Computed values

amorphous Ga-Zn oxide (Ga:Zn = 1:2), O atom (bonded to 2 Ga and 1 Zn at 1.85 to 1.99 Å), defect-free, quenched sample 7 by LAK on r2SCAN geometries (remark: such values missed their lab check; a learned potential made the glass) → ¹⁷O QCC (C_Q) 5.38 MHz
amorphous Ga-Zn oxide (Ga:Zn = 2:1), O atom (neighbours Ga at 1.79 Å (which has 4 O), Ga at 1.82 Å (4 O), Zn at 2.10 Å (5 O); 3.01 Å from the defect) at an O vacancy (charge +2; the missing O was bonded to 3 Ga; nearest metals Ga at 2.0 Å, Ga at 2.5 Å, Ga at 3.1 Å, Ga at 3.5 Å and Ga at 3.5 Å) by DFT (r2SCAN) (remark: such values missed their lab check; a learned potential made the glass; the sign means little, as η is near 1) → ¹⁷O QCC (C_Q) 5.13 MHz, η_Q 0.95
amorphous phase of In-Ga-Zn-O with 10:1:1 cation stoichiometry, O atom (bonded to 4 In at 2.12 to 2.31 Å), melt-quench model no. 5, without defects by LAK on r2SCAN geometries (remark: such values missed their lab check; a learned potential made the glass) → ¹⁷O QCC (C_Q) 2.22 MHz
amorphous phase of In-Ga-Zn-O with 1:2:1 cation stoichiometry, O atom (neighbours Ga at 1.93 Å (which has 4 O), Ga at 1.93 Å (4 O), Zn at 1.99 Å (4 O), Zn at 2.20 Å (4 O); 2.36 Å from the defect) at an O vacancy (charge +2; the missing O was bonded to 1 In, 2 Ga and 1 Zn; nearest metals In at 2.2 Å, Ga at 2.3 Å, Ga at 2.3 Å, Zn at 2.4 Å and Ga at 3.2 Å) by LAK on r2SCAN geometries (remark: such values missed their lab check; a learned potential made the glass; includes a lasting rearrangement of the glass; the sign means little, as η is near 1) → ¹⁷O QCC (C_Q) 1.94 MHz, η_Q 0.97
amorphous phase of In-Ga-Zn-O with 3:1:2 cation stoichiometry, O atom (bonded to 1 Ga and 2 Zn; 3.00 Å from the defect) at an O vacancy with one H 4.0 Å away (charge -1; as H on metal; the missing O was bonded to 2 In and 2 Zn; the metals nearest to the vacant site are In at 1.3 Å, In at 1.7 Å, In at 2.8 Å, Zn at 3.8 Å and Ga at 3.8 Å) by HSE06 on r2SCAN geometries (remark: such values missed their lab check; a learned potential made the glass; metals trap two of the electrons, and in HSE06 such forms are almost never as stable as charge +1; the sign means little, as η is near 1) → ¹⁷O QCC (C_Q) 4.82 MHz
non-crystalline Ga-Zn oxide of metal composition Ga:Zn = 5:1, O atom (bonded to 2 Ga and 1 Zn; 3.84 Å from the defect) (the higher in coupling of 2 such) at interstitial H (charge +1; as a hydroxyl; nearest metals Ga at 2.4 Å, Ga at 2.5 Å, Ga at 2.9 Å, Ga at 3.0 Å and Ga at 3.0 Å) by LAK on r2SCAN geometries (remark: such values missed their lab check; a learned potential made the glass) → ¹⁷O QCC (C_Q) 5.27 MHz
non-crystalline In-Ga oxide of metal composition In:Ga = 1:1, O atom (bonded to 2 In and 1 Ga at 1.80 to 2.18 Å), melt-quench model no. 5, without defects by LAK on r2SCAN geometries (remark: such values missed their lab check; a learned potential made the glass) → ¹⁷O QCC (C_Q) 4.22 MHz
amorphous In-Zn oxide (In:Zn = 1:1), O atom (bonded to 2 In and 2 Zn; 3.25 Å from the defect) at an O vacancy (charge +2; the missing O was bonded to 2 In and 2 Zn; nearest metals In at 2.1 Å, In at 2.2 Å, Zn at 2.4 Å, Zn at 2.7 Å and Zn at 3.3 Å) by LAK on r2SCAN geometries (remark: such values missed their lab check; a learned potential made the glass) → ¹⁷O QCC (C_Q) -1.98 MHz
non-crystalline In-Ga oxide of metal composition In:Ga = 1:2, O atom (bonded to 3 Ga; 2.75 Å from the defect) at an O vacancy holding one H (charge -1; as H on metal; the missing O was bonded to 2 In and 1 Ga; nearest metals Ga at 1.6 Å, In at 2.4 Å, In at 2.5 Å, Ga at 3.2 Å and Ga at 3.4 Å) by LAK on r2SCAN geometries (remark: such values missed their lab check; a learned potential made the glass; metals trap two of the electrons, and in HSE06 such forms are almost never as stable as charge +1; includes a lasting rearrangement of the glass) → ¹⁷O QCC (C_Q) 5.40 MHz
amorphous phase of In-Ga-Zn-O with 1:4:1 cation stoichiometry, O atom (bonded to 1 In and 3 Ga; 2.57 Å from the defect) at interstitial H (charge -1; as a hydroxyl; nearest metals Ga at 2.3 Å, Ga at 2.4 Å, Ga at 2.6 Å, Ga at 2.7 Å and Ga at 2.8 Å) by HSE06 on r2SCAN geometries (remark: such values missed their lab check; a learned potential made the glass; metals trap two of the electrons, and in HSE06 such forms are almost never as stable as charge +1; includes a lasting rearrangement of the glass) → ¹⁷O QCC (C_Q) -3.74 MHz
amorphous In-Ga-Zn oxide (In:Ga:Zn = 3:1:1), O atom (bonded to 2 In and 2 Zn; 3.31 Å from the defect) at an O vacancy (charge +2; the missing O was bonded to 3 In and 1 Zn; nearest metals In at 2.5 Å, In at 2.6 Å, Zn at 2.7 Å, In at 2.9 Å and In at 3.4 Å) by DFT (r2SCAN) (remark: such values missed their lab check; a learned potential made the glass; the sign means little, as η is near 1) → ¹⁷O QCC (C_Q) -2.06 MHz, η_Q 0.91
amorphous In-Ga-Zn oxide (In:Ga:Zn = 1:3:6), O atom (bonded to 2 Ga and 2 Zn; to 1 Ga and 2 Zn without the defect; 3.23 Å from the defect) at an O vacancy (charge 0; the missing O was bonded to 1 Ga and 2 Zn; nearest metals Zn at 1.3 Å, Ga at 1.6 Å, Ga at 2.8 Å, Zn at 2.9 Å and Zn at 3.4 Å) by HSE06 on r2SCAN geometries (remark: such values missed their lab check; a learned potential made the glass) → ¹⁷O QCC (C_Q) 2.73 MHz
amorphous phase of In-Ga-Zn-O with 3:2:1 cation stoichiometry, O atom (bonded to 2 In and 2 Ga; 2.61 Å from the defect) at interstitial H (charge -1; as H on metal; nearest metals In at 1.8 Å, Ga at 2.5 Å, Zn at 2.7 Å, In at 3.0 Å and Ga at 3.1 Å) by HSE06 on r2SCAN geometries (remark: such values missed their lab check; a learned potential made the glass; usually not the lowest form at this charge; the sign means little, as η is near 1) → ¹⁷O QCC (C_Q) 2.69 MHz
non-crystalline Ga-Zn oxide of metal composition Ga:Zn = 1:5, O atom (bonded to 2 Ga and 1 Zn; 2.91 Å from the defect) at interstitial H (charge -1; as H on metal; nearest metals Zn at 1.6 Å, Zn at 1.7 Å, Zn at 2.8 Å, Zn at 3.1 Å and Zn at 3.2 Å) by HSE06 on r2SCAN geometries (remark: such values missed their lab check; a learned potential made the glass; usually not the lowest form at this charge; includes a lasting rearrangement of the glass) → ¹⁷O QCC (C_Q) 5.13 MHz
amorphous phase of In-Ga-Zn-O with 2:3:1 cation stoichiometry, O atom (bonded to 2 In and 2 Ga; 3.38 Å from the defect) at interstitial H (charge +1; as a hydroxyl; nearest metals Ga at 2.6 Å, Ga at 2.6 Å, In at 2.7 Å, Zn at 2.8 Å and Ga at 2.8 Å) by DFT (r2SCAN) (remark: such values missed their lab check; a learned potential made the glass; includes a lasting rearrangement of the glass) → ¹⁷O QCC (C_Q) -3.86 MHz, η_Q 0.50
non-crystalline In-Ga oxide of metal composition In:Ga = 1:5, O atom (bonded to 3 Ga; 2.70 Å from the defect) at an O vacancy with one H 3.2 Å away (charge -1; as H on metal; the missing O was bonded to 3 Ga; the metals nearest to the vacant site are Ga at 1.6 Å, In at 1.8 Å, Ga at 2.1 Å, Ga at 3.1 Å and Ga at 3.4 Å) by LAK on r2SCAN geometries (remark: such values missed their lab check; a learned potential made the glass; metals trap two of the electrons, and in HSE06 such forms are almost never as stable as charge +1) → ¹⁷O QCC (C_Q) 4.34 MHz